Simulation summary

At the r2SCAN+rVV10 level, Gd5C2Cl9 (space group P2_1/c) shows a shortest C–C bond length of 1.43 Å, a shortest Gd–C distance of 2.22 Å and a shortest Gd–Cl distance of 2.62 Å.

According to r2SCAN meta-GGA, Au2Cu4Ni (space group I4/mmm) has an interband ε2 at 3 eV of 7.8 and an interband ε2 at 5 eV of 4.9.

At the r2SCAN meta-GGA level, RhPtGe2 (space group P21/m) shows an atomic volume of 15.7 Å3/atom.

At the r2SCAN meta-GGA level, AlAgMg14 (space group P4/mmm) shows an unscreened plasma frequency of 6.52 eV, a root mean square (RMS) electron velocity on the Fermi surface of 9.60 ×10⁵ m/s, a product of resistivity and mean free path of 11.6 ×10⁻¹⁶ Ω m², a lowest free-carrier plasma energy of 6.36 eV, a largest principal plasma frequency of 6.82 eV and a ρλ along the most favorable axis of 10.8 ×10⁻¹⁶ Ω m².

At the r2SCAN meta-GGA level, Fe2ZrP2 (space group I4/mmm) shows a mean imaginary part of the interband dielectric function from 800 to 2500 nm of 32.

According to r2SCAN+rVV10, PuLaBr5 (space group P2_1/m) has a number of electrons in occupied 5d states per La atom of 1.7, a number of electrons in occupied 4f states per La atom of 0.2, a barycentre of the filled part of the La 4f band referenced to the valence band edge Ev of -3.52 eV, a number of electrons in occupied 6d states per Pu atom of 1.6, a number of electrons in occupied 5f states per Pu atom of 5.6 and a barycentre of the filled part of the Pu 5f band referenced to the valence band edge Ev of -0.66 eV.

At the r2SCAN+rVV10 level, La4Sb3Te (space group P2/c) shows a ΔEf of -1.64 eV/atom.

According to r2SCAN meta-GGA, Rh4La2Ge3Si (space group P-4m2) has an average Bader volume of La of 20.5 Å3, an average Bader volume of Rh of 19.8 Å3, an average Bader volume of Ge of 16.2 Å3 and an average Bader volume of Si of 14.5 Å3.